HSE06 gives a neutral missing Sb atom (v_Sb) in K2SbNbO6 in Pmm2, no. 25 (simulation box of 40 atoms) (remark: doubtful) a calculated widest DOS gap near the Fermi level EF of 1.475 eV and a total spin moment per cell of 5 μ_B.

rVV10 gives the neutral Zr self-interstitial (Zr_i) in zirconium dioxide in P4_2/nmc, no. 137 (simulation box of 24 atoms) a calculated widest DOS gap near the Fermi level EF of 2.075 eV and a calculated energy gap between occupied and unoccupied states of 1.113 eV. Measurements on undoped ZrO2 (tetragonal, P42/nmc) find a band gap of 5.8 eV.